| Compound | Symmetry | Case | Theory | Remark | Energy of formation [eV] |
|---|---|---|---|---|---|
| Mg₃Y₃CuZnAl | P-6, #174 | neutral antisite aluminum on the magnesium sublattice (Al_Mg), 27-atom cell, from the pure elements | LDA | doubtful: it includes the strain energy of another functional's geometry | -0.5 |
| HfCoP | Pnma, #62 | neutral vacant phosphorus site (Vac_P), 24-atom cell, from the pure elements | MACE-MPA-0 (machine-learned potential) | - | 4.1 |
| ScHfIrRh | F-43m, #216 | neutral antisite hafnium on the rhodium sublattice (Hf_Rh), 32-atom cell, from the pure elements | HSE06 | doubtful: it includes the strain energy of another functional's geometry | 3.8 |
| Zr₅Ag | P4/mmm, #123 | neutral vacant zirconium site (Vac_Zr) (site 1 of 3), 24-atom cell, Ag-rich | PET-MAD-S 1.6 (machine-learned potential) | - | 1.8 |
| Ti₃Ir₂Si₃ | Cmcm, #63 | neutral antisite titanium on the silicon sublattice (Ti_Si) (next to 2 Ir and 7 Ti), 48-atom cell, from the pure elements | PET-OMat-S (machine-learned potential) | - | 2.1 |
| ScGeSbTe₄ | Cm, #8 | neutral vacant scandium site (Vac_Sc) (site 2 of 2), 42-atom cell, from the pure elements | r²SCAN+SOC | doubtful: it includes the strain energy of another functional's geometry | 4.5 |
| Ca2Pd3AuSi4 | P-4m2 | neutral Pd vacancy (site 3 of 3), 40-atom cell, from the pure elements | r²SCAN+SOC | - | 1.7 |
| Hf₃SSe₃Te₂ | P3m1, #156 | neutral vacant tellurium site (Vac_Te) (site 1 of 2), 36-atom cell, from the pure elements | PET-OMat-S (machine-learned potential) | doubtful: it includes the strain energy of another functional's geometry | 2.5 |